First-principles data

crystal & space group & case & theory & surface energy per unit area [J/m²] \\
\hline
TmFeO3 & Pnma & (121) surface, ending in O over 2 O, O and O & r2SCAN+U & 1.40 \\
Rb4CdBr6 & R-3c & (11-20) face, top layer 2 Rb, then 2 Br & r2SCAN+rVV10 & 0.22 \\
MoMn2P12 & C2/c & (001) face, top layer P, then Mn & r²SCAN & 1.62 \\
Ca2MnWO6 & P21/c & (001) surface, ending in half a plane of Ca over O, O, O, MnW, O, O, O, 2 Ca and O & r2SCAN+U & 1.30 \\
SrPdAs & P63/mmc & (10-10) face, top layer half a layer of Sr, then PdAs & r²SCAN & 1.19 \\
NiGe & P63/mmc & (10-11) surface, ending in half a plane of Ni over Ge & r²SCAN & 1.29 \\
Sr5(AsO4)3F & P63/m & (0001) surface, ending in half a plane of Sr over 3 O & r²SCAN & 0.63 \\
Sr9Cu2Zn4O14 & C2/m & (100) face, top layer O, then SrO2 & r²SCAN & 0.69 \\
tin(II) sulfate & P-1 & (001) face, top layer O, then Sn & r2SCAN+rVV10 & 0.17 \\
MoSbOF9 & P21/c & (001) face, top layer half a layer of F, then half a layer of F and O & r2SCAN+rVV10 & 0.13 \\
Ni2MnGa & I4/mmm & (112) surface, ending in Ni2MnGa over Ni2MnGa & r²SCAN & 1.68 \\
Ho2Al & Pnma & (100) face, top layer Ho, then Ho and Al & r²SCAN & 1.31 \\
scheelite-type rubidium perrhenate & - & (001) face, top layer 2 O, then RbRe & r²SCAN & 0.18 \\
B20 PdGa & - & (100) face, top layer PdGa, then PdGa & r²SCAN & 1.18 \\
ThOs2B2 & Fddd & (010) face, top layer B, then ThOs2 & r²SCAN & 2.33 \\
C14 MgCo2 & - & (0001) face, top layer half a layer of Co, then Mg & r²SCAN & 1.77 \\